Simulation summary

At the derived from the filling of voids (a learned potential's choice of filling) level, La4NiO8 (space group Cmmm) shows a Li insertion capacity of 36 mAh/g.

According to r²SCAN+U, NiTc<sub>2</sub>O<sub>8</sub> (space group P-3, trigonal) (element: Li) has a Li insertion capacity of 69 mAh/g.